BaSrSnPbO6 (space group Pmm2) by SevenNet-0 (machine-learned potential) → softest optical mode frequency at q = 0 (negative if unstable) -123.0 cm^-1
cuprite (copper(I) oxide), shear strain of +1.5% between the [001] and [110] directions by PET-OMat-S (machine-learned potential) → softest optical mode frequency at q = 0 (negative if unstable) 36.98 cm^-1
lonsdaleite silicon by PET-OMAD-S (machine-learned potential) → softest optical mode frequency at q = 0 (negative if unstable) 82.88 cm^-1
orthorhombic MnFeNi6 (space group #25) by MEAM (force field) → softest optical mode frequency at q = 0 (negative if unstable) 140.5 cm^-1